First-principles data

tetragonal TaWSi4 (110) surface (P4/mmm, #123), 9.1 Å slab / PBEsol / density of states within about 0.2 eV of the Fermi energy: 0.635 states/eV per atom
WMoS3Se (Cm), sheet, 3 layers / EV93 (remark: doubtful) / conduction band minimum below the vacuum level: 4.74 eV
rhombohedral ScVO3 (R-3, #148) / AM05 / density of states within about 0.2 eV of the Fermi energy: 0.598 states/eV per atom / spin polarisation in the vicinity of the Fermi level: 100 % / largest on-site spin moment: 1.781 μ_B
orthorhombic MnCu5Ge2 (Amm2, #38) / SevenNet-0 (machine-learned potential) (remark: not the ground state) / arithmetic mean of the Voigt and Reuss shear moduli: 11.45 GPa / VRH Young's modulus: 33.14 GPa / maximum zone-centre phonon frequency ω_max of the modelled cell: 230.3 1/cm / ΔE_mix vs. P63/mmc Mn3Ge and P63/mmc Cu3Ge: 28.07 meV/atom / VRH Poisson's ratio: 0.447 / polycrystalline longitudinal sound velocity: 3.789 km s⁻¹
tetragonal Cu2ZnGeTe4 (I-4, #82), Sc_Zn, 1 out of 4 / r2SCAN / computed maximum gap around the Fermi energy: 0.250 eV / computed E_gap (HOMO-LUMO): 0.000 eV
ZrIBr2 (Cmcm), Se substituting for Br, 1 in 16 / r2SCAN-L (remark: doubtful: it includes the strain energy of another functional's geometry) / substitutional energy: 0.12 eV
HfTaB4 (P6/mmm), Sc substituting for Hf, 1 in 4 / PBEsol / density of states within about 0.4 eV of the Fermi energy: 0.199 states/eV per atom
La3InGe (Fmmm), (110) surface, 8.7 Å film / r2SCAN / vacuum work function: 3.01 eV